Calculated properties

At the r2SCAN+rVV10 level, the reaction Sr-O + HCl → Sr-Cl + H-O of one molecule with one Sr-O bond in SrTiO$_{3}$ (amorphous) (at one 2.66 Å bond picked for a low transition state, with the attacked Sr bonded to 7 O, and the leaving O to 1 Ti and 3 Sr at angles of 81°, 107° and 136° to the bond, before the molecule comes) (remark: a learned potential made the glass) shows a Bader charge of the attacked Sr of 1.60 e and a Bader charge of the leaving O of -1.29 e.